Q: What does r²SCAN give for an O atom (bonded to 2 Ga and 1 Zn; 3.87 Å from the defect) at an O vacancy holding one H (charge -1; as H on metal; the missing O was bonded to 2 In and 1 Zn; nearest metals In at 1.6 Å, In at 1.8 Å, Zn at 2.2 Å, Zn at 2.6 Å and In at 3.4 Å) in reduced-density amorphous InGaZnO4 (ρ = 5.24 g cm⁻³) (remark: not checked against measurements; a learned potential made the glass; metals trap two of the electrons, and in HSE06 such forms are almost never as stable as charge +1; without the cell's charged background, about 0.2 eV higher per unit of positive charge; with the core hole its sign may differ)?
A: The initial-state O 1s binding-energy shift (relative to its element's mean in the defect-free film) is -0.48 eV and the initial-state O 1s binding-energy shift (relative to the same atom without the defect) is 0.13 eV.